First-principles data

## a regular Si-Si bond near the interface of SiO2 on relaxed Si0.25Ge0.75(001), 0.7 Å into the Si0.25Ge0.75 from interface 2, total charge 0, reaction: Si-Si + HF → Si-F + H-Si
HISS + transition-state theory with a kT/h prefactor results
remark: one path at one site in one model; not checked against measurements
log10 of the zero-point-energy-corrected forward reaction frequency in Hz (s⁻¹) at 125 °C: -10.0
log10 of the zero-point-energy-corrected forward reaction frequency in Hz (s⁻¹) at 400 °C: -0.4
log10 of the ZPE-corrected reverse rate constant in s⁻¹ at 125 °C: -11.2
log10 of the ZPE-corrected reverse rate constant in s⁻¹ at 400 °C: -1.1

## a Si dangling bond (backed by three Si) near the interface of Al2O3 on Si(001), 0.5 Å into the Si from interface 2, the lower (001) face of Si against Al2O3, total charge 0, reaction: Si-H + H2O → Si-OH + H2
r²SCAN+rVV10 + transition-state theory with a kT/h prefactor results
remark: one path at one site in one model; the reactants have a lower arrangement; not checked against measurements
log10 of the zero-point-energy-corrected forward reaction frequency in Hz (s⁻¹) at 125 °C: -7.0
log10 of the zero-point-energy-corrected forward reaction frequency in Hz (s⁻¹) at 400 °C: 1.4